At the MGGAC level, Mg5CdS2Se4 [P1] shows a calculated direct band gap of 3.807 eV.

At the PET-OMat-S (machine-learned potential) level, CrV3P4 [Pm] shows a G_Hill of 120.5 GPa, a VRH Young's modulus of 291.3 GPa, an isotropic Poisson ratio (VRH) of 0.209, a polycrystalline longitudinal sound velocity of 7.930 km/s, an aggregate shear-wave velocity VS of 4.809 km/s and a Debye temperature from elastic constants of 671.2 K.

At the DFT-PBEsol level, NaYIn2Br6 [R3] shows a C33 of 14.92 GPa, a C44 of 6.34 GPa, an isotropic Poisson ratio (VRH) of 0.370, a polycrystalline longitudinal sound velocity of 2.314 km/s, an aggregate shear-wave velocity VS of 1.052 km/s and a Debye temperature from elastic constants of 109.6 K.

At the DFT (LDA) level, Sn3PbO8 [Pm] (+2% biaxial strain in (001), no Poisson relaxation) shows a median of the energy distribution of optical transitions of 5.204 eV.

At the optB88-vdW level, TaSe2 [Fmm2] (+2% biaxial strain in (010), no Poisson relaxation) shows an electronic DOS in a window of about ±0.2 eV centered on the Fermi energy of 0.892 states/eV per atom, an average vF of 2.351 10⁵ m/s, a strain energy of 11.55 meV per atom and a ⟨σ∥⟩ (tension positive) of 3.771 GPa.

According to MACE-MPA-0 (machine-learned potential), In3AuAl3Ge2 [P-62m] (+2.4% biaxial strain in (10-10), no Poisson relaxation) has a strain energy of 8.247 meV per atom and a ⟨σ∥⟩ (tension positive) of 2.467 GPa.

At the DFT-r2SCAN level, Mg5Pd4Pt [P4/mmm] (+3.38% shear strain between [100] and [001]) shows a mean nearest-neighbour distance of 2.695 angstrom, a min. Pd–1NN distance of 2.692 angstrom and a distance from Pd to its farthest first-shell neighbor of 3.374 angstrom.

According to WC, SrCF [C2/m] (-4.5% biaxial strain in the (001) plane) has an electron effective mass of 0.80 m_e.

According to DFT (LDA), TaSeS [R3m] (R3m atomic arrangement with 25% mixed pairs) has an electronic DOS in a window of about ±0.4 eV centered on the Fermi energy of 0.661 states/eV per atom.

At the DFT-r2SCAN level, Zr3Ti3GaBi2 [P-62m] shows a mean atomic volume of 20.7 A^3/atom.

According to MS0, Nb5Ir4Pd [P4/mmm] (+1% axial strain in the [001] direction) has an electronic DOS in a window of about ±0.2 eV centered on the Fermi energy of 0.802 states/eV per atom.

According to MACE-MPA-0 (machine-learned potential), Ca7Sb3O2 [I4/mmm] has a formation enthalpy of -1.71 eV/atom.

At the DFT-PBEsol level, MnPd8 [I4/mmm] (spins alternating (110) planes) shows a total magnetic moment per atom of 0.00 μB per atom.

At the DFT-PBEsol level, Ni8B3C [P422] (+2.4% biaxial strain in (110), no Poisson relaxation) shows a calculated band gap of 0.00 eV.

At the GAM level, Mg3STe2 [P3m1] shows a directionally averaged hole effective mass (harmonic mean) of 0.558 m_e, a G_Hill of 14.97 GPa, a VRH Young's modulus of 39.40 GPa, a C11 of 56.05 GPa and a C12 of 26.54 GPa.

At the DFT-r2SCAN level, NaSrHfNbO6 [P42/mmc] shows a formation enthalpy of -3.25 eV/atom.

At the DFT-HSE06 level, BaLaNaS3 [Cmcm] shows a calculated direct band gap of 3.164 eV.

At the DFT-r2SCAN level, Ta4Mo3Ir [Pmmm] (+2.4% biaxial strain in (001), no Poisson relaxation) shows an electronic DOS in a window of about ±0.2 eV centered on the Fermi energy of 0.570 states/eV per atom, a strain energy of 31.67 meV per atom and a ⟨σ∥⟩ (tension positive) of 12.05 GPa.

According to DFT-r2SCAN, Ge5Se7 [C2/m] (+2% axial strain in the [100] direction) (remark: doubtful) has an electronic DOS in a window of about ±0.4 eV centered on the Fermi energy of 0.254 states/eV per atom.

According to DFT-r2SCAN, ordered Ga0.5Al0.5As [C2/m] (in the unit cell of GaAlP2) has a bulk modulus B0 of 113 GPa.

According to DFT-PBEsol, Ti5WMn4 [P4/mmm] has a lowest zone-centre optic mode frequency (negative when imaginary) of 45.80 cm⁻¹.

At the DFT-r2SCAN level, BeCu2GeS4 [C2] shows a median of the energy distribution of optical transitions of 5.458 eV.

According to DFT-r2SCAN, ordered K3Zn0.5Cd0.5H5 [I-42m] (+2% biaxial strain in (001), no Poisson relaxation) has an electron effective mass of 0.63 m_e.

According to r²SCAN-L, Nb2WVS8 [Pmm2] (remark: doubtful) has a total magnetic moment per atom of 0.19 μB per atom.

According to optB88-vdW, NaLaPb2O6 [P4/mmm] has an electronic DOS in a window of about ±0.2 eV centered on the Fermi energy of 0.215 states/eV per atom.

At the DFT-PBEsol level, L12 PtNi3 (without spin polarization) shows a mean atomic volume of 11.5 A^3/atom.

According to DFT-HSE06, Ni2CuSn [P4/mmm] (remark: without LO-TO splitting) has a highest phonon wavenumber at q = 0 (without LO–TO splitting) of 237 cm⁻¹.

At the DFT-r2SCAN level, ordered AgInS0.5Te1.5 [C2] shows a directionally averaged hole effective mass (harmonic mean) of 0.188 m_e.

According to DFT-HSE06, BeMg2SeTe2 [Imm2] (-2.4% equibiaxial strain in (010)) has a strong-absorption onset (α = 10 μm⁻¹) of 4.337 eV, a reflectance R at λ = 589 nm of 17.59 %, a RI at 589 nm of 2.444, an optical constant k at λ = 589 nm of 0.000, a RI at 193 nm of 2.564 and an optical constant k at λ = 193 nm of 2.532.

At the DFT-PBEsol level, HfZrN2 [C2/m] (+0.5% biaxial strain in the (001) plane) shows a mean atomic volume of 11.6 A^3/atom.

At the DFT-PBEsol level, Ba3GeAlSn2 [Imm2] shows a formation enthalpy of -0.62 eV/atom.

According to DFT-PBEsol, Zr3Ni4Ge4 [Immm] has a formation enthalpy of -0.81 eV/atom.